Computed values

compound & space group & method & shear modulus (Hill average) [GPa] & Young's modulus (Hill average) [GPa] & elastic constant C11 [GPa] & elastic constant C12 [GPa] & elastic constant C13 [GPa] & elastic constant C33 [GPa] \\
\hline
BaSrGe$_{2}$N$_{4}$ & I$\bar{4}$, no. 82 & MACE-MPA-0 (machine-learned potential) & 43.97 & 116.3 & 223.9 & 75.09 & 88.65 & 104.9 \\